Simulation summary

Task: estimate the HSE06-D3(BJ)//r2SCAN+rVV10 with a CCSD(T) cluster correction result for the reaction Br* + H* → HBr(g) (recombinative desorption) at two bonded surface atoms (Ge-Br and Ge-H) on otherwise H-terminated Ge(110) (1.36 nm² supercell) (remark: r2SCAN+rVV10 missed its lab check on barriers).
Answer: activation barrier 2.14 eV, reverse barrier (from the adsorbed products) 0.13 eV and overall barrier (largest rise from any state to a later one, desorption included) 2.34 eV

Q: What does RPBE//r2SCAN+rVV10 give for the reaction O-H* + O-Hf(NEtMe)3* → (O)2Hf(NEtMe)2* + HNEtMe (later ligand exchange; following O-H* + Hf(NEtMe)4 → O-Hf(NEtMe)3* + HNEtMe; the grafted Hf is bonded to one O and one OH of the surface) on α-cristobalite SiO2(101) with 4.9 single Si-OH groups per nm² (1.63 nm² supercell) (remark: r2SCAN+rVV10 missed its lab check on barriers)?
A: The activation barrier (from an intermediate) is 0.01 eV, the reverse barrier (from the adsorbed products) is 0.29 eV and the overall barrier (largest rise from any state to a later one, desorption included) is 0.08 eV.

Task: estimate the r2SCAN+rVV10 result for the reaction benzaldehyde → C7H5O* + H* (by C-H scission) on clean (110) facet of W (surface cell area 1.13 nm²) (remark: this method missed its lab check on barriers; a lower path may exist).
Answer: activation barrier (from the adsorbed state) 0.68 eV and transition-state energy (relative to the separated reactants) -4.19 eV

Q: What does HSE06-D3(BJ)//r2SCAN+rVV10 give for the reaction EtOH → OEt* + H* (by O-H scission; EtOH = ethanol) on hydroxylated m-ZrO2(-111) slab carrying 4.5 bridging OH per nm² (surface cell area 1.33 nm²) (remark: r2SCAN+rVV10 missed its lab check on barriers; a lower path may exist; includes a rearrangement of the surface)?
A: The activation barrier (from the adsorbed state) is 0.47 eV.

Task: estimate the optB88-vdW//r2SCAN+rVV10 result for the reaction ZrCl4 → ZrCl3* + Cl* on a-Si3N4 with 4.3 NH2/nm² and 4.3 NH/nm² (surface cell area 1.16 nm²) (remark: r2SCAN+rVV10 missed its lab check on barriers; its edge-sharing tetrahedra may be unusually reactive; one patch of a glass that a learned potential made; the slab has a lower form).
Answer: activation barrier (from the adsorbed state) 1.30 eV and transition-state energy (relative to the separated reactants) -0.74 eV

Q: What does HSE06-D3(BJ)//r2SCAN+rVV10 give for the reaction SnH4(g) → SnH3* + H* (dissociative adsorption) at two neighbouring atoms of a step's edge (bare Si and bare Si) on stepped Si(001)-(2×1) with nonrebonded SB steps, H-terminated except at the reaction site (4.73 nm² supercell) (remark: r2SCAN+rVV10 missed its lab check on barriers; a barrierless path may exist; a spin crossing wasn't calculated; its electronic state is in doubt)?
A: The activation barrier (from the adsorbed state) is 0.01 eV, the transition-state energy (relative to the separated reactants) is -0.39 eV, the reverse barrier is 2.41 eV and the overall barrier (largest rise from any state to a later one) is 0.01 eV.

Task: estimate the RPBE//r2SCAN+rVV10 result for the reaction SiH2Cl2(g) → SiH2Cl* + Cl* (dissociative adsorption) at the two atoms of one dimer (bare Ge and bare Ge) on 2×1-reconstructed Si(001), otherwise H-terminated (2.36 nm² supercell) (remark: r2SCAN+rVV10 missed its lab check on barriers).
Answer: activation barrier (from the adsorbed state) 0.44 eV, transition-state energy (relative to the separated reactants) 0.52 eV, reverse barrier 1.38 eV and overall barrier (largest rise from any state to a later one) 0.52 eV

Task: estimate the rev-vdW-DF2//r2SCAN+rVV10 result for the reaction SiH4 → SiH3* + H* on amorphous HfO2 with 6.7×10¹⁴ OH/cm² (surface cell area 1.19 nm²) (remark: r2SCAN+rVV10 missed its lab check on barriers; a higher saddle may lie on the way; one patch of a glass that a learned potential made; other bonds change too; the saddle covers only part of the step).
Answer: activation barrier (from the adsorbed state) 0.86 eV and transition-state energy (relative to the separated reactants) 0.54 eV

Task: estimate the ωB97M-V//r2SCAN+rVV10 result for the reaction O-AlMe(OiPr)* + O3 → O-Al(OiPr)(OOOMe)* (oxidant's insertion; following O-H* + AlMe2(OiPr) → O-AlMe(OiPr)* + CH4; the grafted Al is bonded to one O and one OH of the surface) on hydroxylated α-Al2O3(0001), with 15.3 bridging OH per nm² (1.37 nm² cell) (remark: not checked against measurements; a barrierless path may exist; a higher saddle may lie on the way; a lower path may exist; one determinant describes ozone poorly; the saddle covers only a later part of the step; the saddle may be that of another motion).
Answer: activation barrier (from the start of the path) 0.15 eV, transition-state energy (relative to the separated reactants) -1.21 eV and reverse barrier 2.67 eV

Task: estimate the HSE06-D3(BJ)//r2SCAN+rVV10 result for the reaction O-H* + Ru(acac)3 → O-Ru(acac)2* + Hacac (Ru(acac)3 = tris(acetylacetonato)ruthenium) on amorphous TiO2 with 4.1 OH per nm² (1.46 nm² cell) (remark: r2SCAN+rVV10 missed its lab check on barriers; a lower, reacted state exists; one patch of a glass that a learned potential made; the saddle covers only part of the step).
Answer: activation barrier (from the adsorbed state) 1.31 eV

Q: What does r2SCAN+rVV10 give for the reaction SiH4(g) → SiH3* + H* (dissociative adsorption; SiH3 goes to the In adatom and H to the In rest atom) at an adatom and the nearest rest atom (bare In and bare In) on clean InN(0001)-2×2 with In adatoms (1.30 nm² cell) (remark: this method missed its lab check on barriers; other bonds change too)?
A: The activation barrier (from the adsorbed state) is 0.21 eV, the transition-state energy (relative to the separated reactants) is -0.22 eV, the reverse barrier is 0.51 eV and the overall barrier (largest rise from any state to a later one) is 0.21 eV.

Q: What does HSE06-D3(BJ)//r2SCAN+rVV10 give for the reaction O-H* + InMe3 → O-InMe2* + CH4 (first ligand exchange) on hydroxylated bixbyite In2O3(111), with 3.4 bridging OH per nm² (1.78 nm² cell) (remark: r2SCAN+rVV10 missed its lab check on barriers)?
A: The activation barrier (from the adsorbed state) is 0.89 eV, the transition-state energy (relative to the separated reactants) is -0.70 eV, the reverse barrier (from an intermediate) is 1.35 eV and the overall barrier (largest rise from any state to a later one, desorption included) is 0.89 eV.

Q: What does PBE0-D3(BJ) on r2SCAN+rVV10 geometries give for the reaction Si-O + H2O → Si-OH + H-O of one molecule with one Si-O bond in low-k organosilicate glass (SiCOH) with a 2:3 CH3:Si ratio (Si27C18O45H54 supercell) (via the lowest-energy TS located among the bonds studied) (remark: barely checked against measurements; the glass is a bond-switching model; probably about 0.2 eV too low, to judge by coupled cluster on molecules)?
A: The activation barrier (from the molecule's lowest state beside the bond) is 1.35 eV.

Q: What does rev-vdW-DF2//r2SCAN+rVV10 give for the reaction NH3 → NH2* + H* on clean (0001) facet of Ru (surface cell area 1.01 nm²) (remark: r2SCAN+rVV10 missed its lab check on barriers)?
A: The activation barrier (from the adsorbed state) is 1.20 eV and the transition-state energy (relative to the separated reactants) is 0.02 eV.

Q: What does PBE0-D3(BJ) on r2SCAN+rVV10 geometries give for the reaction Si-O + H2O → Si-OH + H-O of one molecule with one Si-O bond in amorphous Y2Si2O7 (at one 1.57 Å bond picked for a low transition state, with the attacked Si bonded to 4 O, and the leaving O to 1 Si and 1 Y at an angle of 139° to the bond) (remark: barely checked against measurements; a learned potential made the glass; other bonds change too; probably about 0.2 eV too low, to judge by coupled cluster on molecules; the search is unsure in glasses with a metal; the highest of 2 saddles; includes the molecule's move from another atom, where it may react more easily; the attacked bond doesn't fully break; a higher saddle may lie on the way)?
A: The activation barrier (from the molecule's lowest state beside the bond) is 0.94 eV.

Task: estimate the optB88-vdW//r2SCAN+rVV10 result for the reaction Ta(NtBu)(NMe2)3 → Ta(NtBu)(NMe2)2* + NMe2* (Ta(NtBu)(NMe2)3 = (tert-butylimido)tris(dimethylamido)tantalum) on bare Mo(110) (1.12 nm² cell) (remark: r2SCAN+rVV10 missed its lab check on barriers).
Answer: activation barrier (from the adsorbed state) 0.26 eV and transition-state energy (relative to the separated reactants) -3.44 eV